Simulation summary

## hexagonal Cl$_2$INa(10$\bar{1}$0) surface (P6$_3$/mmc), 3.8 Å thick film
HSE06 results
computed minimum direct band gap: 3.152 eV

## rhombohedral Li$_6$O$_6$U(10$\bar{1}$1) surface (R$\bar{3}$m), 15.5 Å thick film
HSE06 results
computed minimum direct band gap: 4.128 eV